Bi3Al3Cd2ZnTe3 (Cm, No. 8); rev-vdW-DF2 (remark: doubtful: it includes the strain energy of another functional's geometry); formation energy -0.16 eV/atom
GaMoZrHf (P4mm, No. 99); LDA; formation energy -0.37 eV/atom
SnCaSr (F-43m, No. 216); HSE06; formation energy -0.67 eV/atom
Al3GaP2Sb2 (P-4m2, No. 115); SCAN (remark: doubtful: it includes the strain energy of another functional's geometry); formation energy -0.41 eV/atom
BaNa2O2 (P-3m1, No. 164); PBEsol; formation energy -1.75 eV/atom
Rh3Cu (P4/mmm, No. 123); MS2 (remark: doubtful: it includes the strain energy of another functional's geometry); formation energy 0.05 eV/atom
PbZn2SeTe2 (P3m1); r2SCAN+rVV10; formation energy -0.38 eV/atom
Al2Mg2Se3Te2 (P-3m1, No. 164); vdW-DF3-opt2; formation energy -0.90 eV/atom
Al2CaP2 (R-3m, No. 166); PBEsol; formation energy -0.75 eV/atom
PtMo3Ta4 (Pmmm, No. 47); r2SCAN+D3(BJ)-ATM; formation energy -0.33 eV/atom
GaAuTi (F-43m, No. 216); r²SCAN; formation energy -0.48 eV/atom
GaInBSb3 (Cc, No. 9); r²SCAN; formation energy 0.04 eV/atom
Ga2CaTe4 (P-42m, No. 111); HSE06 (remark: doubtful: it includes the strain energy of another functional's geometry); formation energy -0.71 eV/atom
MoZr2N (Immm, No. 71); LAK (remark: doubtful: it includes the strain energy of another functional's geometry); formation energy -0.66 eV/atom
GaIn3Se2S2 (R3m, No. 160); PBEsol+D3; formation energy -0.61 eV/atom
Rb5Cs3Te4 (Pm, No. 6); PET-OMAD-S (machine-learned potential); formation energy -0.99 eV/atom
alpha-germanium telluride; HSE06 (remark: doubtful: it includes the strain energy of another functional's geometry); formation energy -0.04 eV/atom [measured: formation enthalpy = -33.5 kJ/mol, or -0.174 eV/atom]
Cd2GeSiAs4 (I-42m); BEEF-vdW; formation energy -0.01 eV/atom
antiperovskite SnSr3O; r2SCAN+D3(BJ); formation energy -1.74 eV/atom
Li3LuAs2 (P-3m1); HSE06 (remark: doubtful: it includes the strain energy of another functional's geometry); formation energy -1.11 eV/atom
Ag8Ca3Sr (Cm, No. 8); r²SCAN; formation energy -0.28 eV/atom
AgCuBeGeS4 (I-4, No. 82); HSE06; formation energy -0.53 eV/atom
MoWY2 (P4mm, No. 99); r²SCAN; formation energy 0.23 eV/atom
NiAgV6 (Pm-3, No. 200); HSE06; formation energy 0.14 eV/atom
monoclinic wolframite scandium niobate; mBEEF (remark: doubtful: it includes the strain energy of another functional's geometry); formation energy -3.38 eV/atom
Al3BP3Sb (P3m1, No. 156); AM05; formation energy -0.05 eV/atom
GaCd2AgS4 (I-42m, No. 121); r2SCAN+D3(BJ)-ATM (remark: doubtful: it includes the strain energy of another functional's geometry); formation energy -0.77 eV/atom
ZrIn2Cl6 (P-3m1, No. 164); SevenNet-l3i5 (machine-learned potential); formation energy -1.43 eV/atom
PtSn2Se6 (R-3); mBEEF (remark: doubtful: it includes the strain energy of another functional's geometry); formation energy -0.32 eV/atom
Zn2Mg2CsAs3 (Pmmm, No. 47); r2SCAN+D4 (remark: doubtful: it includes the strain energy of another functional's geometry); formation energy -0.63 eV/atom
GaBaPO (P3m1, No. 156); PBEsol+D3; formation energy -1.57 eV/atom
W3Mo (P2/m, No. 10); MACE-MPA-0 (machine-learned potential); formation energy 0.00 eV/atom